Computed values

1. TaW4Mo(11-20) surface (No. 164), 11.2-Å-thick slab: WC density of states within about 0.2 eV of the Fermi energy 0.618 states/eV per atom
2. CsCl-type TmCd: LDA density of states within about 0.2 eV of the Fermi energy 3.944 states/eV per atom, Fermi-surface average of vF 0.950 10⁵ m/s, spin polarization near the Fermi level -85.03 %, highest spin magnetic moment among all atomic sites 1.347 Bohr magnetons
3. La2RuSi (R3m): LDA density of states within about 0.2 eV of the Fermi energy 1.020 states/eV per atom, Fermi-surface average of vF 2.174 10⁵ m/s
4. ZrNbRu2 (No. 225): HSE06 density of states within about 0.2 eV of the Fermi energy 0.512 states/eV per atom, Fermi-surface average of vF 4.914 10⁵ m/s
5. ZrAg4, (001)-oriented film, slab thickness ca. 14 Å, Miller indices {110} in the underlying cubic lattice, Cu substitution at the outermost Ag positions: HSE12+SOC density of states within about 0.2 eV of the Fermi energy 0.357 states/eV per atom
6. GePbC (No. 164): PBEsol density of states within about 0.2 eV of the Fermi energy 0.165 states/eV per atom
7. SrAg2GeSi (No. 107): LDA density of states within about 0.2 eV of the Fermi energy 0.299 states/eV per atom
8. SrAg2Bi2(100) surface (No. 129), 7.1-Å-thick slab: LDA density of states within about 0.2 eV of the Fermi energy 0.486 states/eV per atom
9. BaTiH4(11-20) surface (No. 166), 8.6-Å-thick slab: BLYP density of states within about 0.2 eV of the Fermi energy 0.359 states/eV per atom
10. 4H-silver(11-20) surface (No. 194), 4.3-Å-thick slab: PBEsol (remark: doubtful) density of states within about 0.2 eV of the Fermi energy 0.475 states/eV per atom
11. NiGe4(101) surface (No. 125), 7.6-Å-thick slab: LDA (remark: doubtful) density of states within about 0.2 eV of the Fermi energy 0.310 states/eV per atom
12. PdV2S2Se4 (No. 12), two-dimensional structure, number of layers: 1: rVV10 density of states within about 0.2 eV of the Fermi energy 0.267 states/eV per atom
13. ErTiGe, (001)-oriented film, thickness ~8 Å, La replacing the outermost Er atoms: PBEsol density of states within about 0.2 eV of the Fermi energy 0.909 states/eV per atom, spin polarization near the Fermi level -17.04 %, highest spin magnetic moment among all atomic sites 0.328 Bohr magnetons
14. Mn2Ga2Si(10-10) surface (No. 164), 10.4-Å-thick slab: PBEsol density of states within about 0.2 eV of the Fermi energy 0.601 states/eV per atom, spin polarization near the Fermi level 12.94 %, highest spin magnetic moment among all atomic sites 2.983 Bohr magnetons
15. Ca2PdCuAl4(010) surface (No. 38), 8.3-Å-thick slab: r²SCAN+SOC density of states within about 0.2 eV of the Fermi energy 0.503 states/eV per atom
16. VHfNbC3(11-20) surface (No. 156), 9.4-Å-thick slab: r²SCAN+rVV10+SOC density of states within about 0.2 eV of the Fermi energy 0.422 states/eV per atom
17. ScAlGe(100) surface (No. 12), 16.4-Å-thick slab: r2SCAN density of states within about 0.2 eV of the Fermi energy 0.458 states/eV per atom
18. Ca5Pd2(001) surface (No. 15), 3.8-Å-thick slab: r2SCAN density of states within about 0.2 eV of the Fermi energy 0.518 states/eV per atom
19. CuNiO2(100) surface (No. 12), 9.7-Å-thick slab: PBEsol density of states within about 0.2 eV of the Fermi energy 0.342 states/eV per atom, spin polarization near the Fermi level 55.94 %, highest spin magnetic moment among all atomic sites 1.150 Bohr magnetons
20. CaZn3Ga(100) surface (No. 107), 6.3-Å-thick slab: PBEsol density of states within about 0.2 eV of the Fermi energy 0.568 states/eV per atom
21. Fe4CoGa (P4/mmm), (101) surface, 10.8 Å film: N12 density of states within about 0.2 eV of the Fermi energy 0.812 states/eV per atom, spin polarization near the Fermi level -53.38 %, highest spin magnetic moment among all atomic sites 2.783 Bohr magnetons
22. ZrPd2In, (110) film, about 9 Å thick: r2SCAN density of states within about 0.2 eV of the Fermi energy 0.631 states/eV per atom
23. Zr3C(11-20) surface (No. 166), 6.5-Å-thick slab: r2SCAN density of states within about 0.2 eV of the Fermi energy 1.075 states/eV per atom
24. Sb2CrS6 (No. 12): LDA density of states within about 0.2 eV of the Fermi energy 0.336 states/eV per atom, spin polarization near the Fermi level -32.84 %, highest spin magnetic moment among all atomic sites 2.478 Bohr magnetons
25. magnesium silicide (No. 129): r²SCAN+rVV10 density of states within about 0.2 eV of the Fermi energy 0.256 states/eV per atom
26. Co2Pt6Ni (Fmmm), (010) surface, 22.5 Å film: r²SCAN+rVV10 density of states within about 0.2 eV of the Fermi energy 0.780 states/eV per atom, spin polarization near the Fermi level -51.74 %, highest spin magnetic moment among all atomic sites 2.267 Bohr magnetons
27. YTe2 (No. 129): optPBE-vdW density of states within about 0.2 eV of the Fermi energy 0.190 states/eV per atom
28. TiCo, (001)-oriented film, thickness ~8 Å, Ni replacing the outermost Co atoms: r2SCAN density of states within about 0.2 eV of the Fermi energy 0.847 states/eV per atom
29. Ir6Al2B(111) surface (No. 225), 4.5-Å-thick slab: r2SCAN density of states within about 0.2 eV of the Fermi energy 0.865 states/eV per atom
30. perovskite CaCrO3(001) surface, 7.8-Å-thick slab: PBEsol (remark: not the ground state) density of states within about 0.2 eV of the Fermi energy 0.577 states/eV per atom, spin polarization near the Fermi level 99.95 %, highest spin magnetic moment among all atomic sites 1.999 Bohr magnetons
31. ErCo2Si2 (I4/mmm): TM density of states within about 0.2 eV of the Fermi energy 1.421 states/eV per atom, spin polarization near the Fermi level -71.85 %, highest spin magnetic moment among all atomic sites 2.666 Bohr magnetons
32. NiCu2Al3 (P4/mmm), (101) surface, 11.2 Å film: vdW-DF3-opt1 density of states within about 0.2 eV of the Fermi energy 0.340 states/eV per atom